First-principles data

reaction NH3* → NH2* + H* on Ru(0001) precovered with 2.9 tmm per nm², 1.02 nm² cell, tmm: trimethylenemethane by harmonic transition-state theory on RPBE//rev-vdW-DF2 (remark: the reactant is unbound in this method, so this means little) -> base-10 logarithm of the forward reaction rate constant in s⁻¹ at 200 °C 3.7, base-10 logarithm of the forward reaction rate constant in s⁻¹ at 300 °C 5.4, base-10 logarithm of the forward reaction rate constant in s⁻¹ at 400 °C 6.6
the reaction Rh(CH2CHCH2)* + H* → Rh* + CH3CHCH2* on Rh(211) by harmonic transition-state theory on r²SCAN+rVV10//rev-vdW-DF2 (remark: the same calculation in rev-vdW-DF2 missed its lab check on barriers; the slab's lower magnetic state isn't used) -> lg(k_f/s⁻¹) at 200 °C, site-normalised, unit coverages 4.8, lg(k_f/s⁻¹) at 300 °C, site-normalised, unit coverages 6.3, lg(k_f/s⁻¹) at 400 °C, site-normalised, unit coverages 7.3, log10 k_b (s⁻¹ per site, unit coverages) at 300 °C 11.0
the reaction CHCHCHCHCHC* → CHCHCHC* + C2H2* on Al-terminated γ-TiAl(110) by harmonic transition-state theory on RPBE//rev-vdW-DF2 -> base-10 logarithm of the forward reaction rate constant in s⁻¹ at 200 °C 4.6, base-10 logarithm of the forward reaction rate constant in s⁻¹ at 300 °C 6.2, base-10 logarithm of the forward reaction rate constant in s⁻¹ at 400 °C 7.3, log10 k_b (s⁻¹ per site, unit coverages) at 300 °C 0.9
the reaction cyclo[CH(SiI2)CHCHCHCH]* → (Cp)* + SiI2* on Ni-terminated δ-Ni2Si(100) (axes b < a < c) by harmonic transition-state theory on rev-vdW-DF2 (remark: this method missed its lab check on barriers) -> base-10 logarithm of the forward reaction rate constant in s⁻¹ at 200 °C -0.2, base-10 logarithm of the forward reaction rate constant in s⁻¹ at 300 °C 2.4, base-10 logarithm of the forward reaction rate constant in s⁻¹ at 400 °C 4.2